Calculated properties

| Compound | Space group | Theory | Result |
|---|---|---|---|
| Na₆Mo₁₀O₃₃ | No. 2 | r2SCAN shifted to the HSE06 gap | index of refraction at 32° to the b-axis for a wavelength of 589 nm 2.09; refractive index for 589 nm light polarised at an angle of 44° to the a-axis 2.11; refractive index at 589 nm at 31° to the c axis 2.18 |
| BaAcPd₂P₂ | No. 164 | r2SCAN meta-GGA | Ba-site V_zz -10.0 ×10²¹ V/m²; (V_xx − V_yy)/V_zz at the Ba site 0.00; unsigned quadrupole coupling constant (QCC) of Ba 57.1 MHz; highest Ba NQR frequency 28.6 MHz; Ac-site V_zz -8.80 ×10²¹ V/m²; (V_xx − V_yy)/V_zz at the Ac site 0.00 |
| HfPtZn₁₁ | No. 12 | r2SCAN meta-GGA | hyperbolic bandwidth 0.00 eV; avg. Im ε_inter for λ from 800 to 2500 nm 49 |
| VPt₃ | No. 59 | r2SCAN meta-GGA | magnitude of m_s(V) with SOC 0.96 Bohr magnetons |